Formula; System; Functional; Quadrupole coupling eQVzz/h of ⁸⁷Sr [MHz]; Net spin on the atom (in its Voronoi cell) [electrons]
hexagonal La2O3; La-site Sr complexed with an O vacancy, charge 0, spin 1/2, on the O site with 6 La at a mean 2.73 Å, about Cs symmetry, nucleus: Sr with 6 O at 2.38 to 2.87 Å, part of the defect, 5.65 Å from the atom with the most spin; r2SCAN on HSE06 geometries; 53.6; 0.107